Simulation summary

Q: What does MS1 give for ZrScV<sub>10</sub> in C2/m (remark: doubtful: it includes the strain energy of another functional's geometry)?
A: The ΔE<sub>f</sub> is 0.19 eV/atom.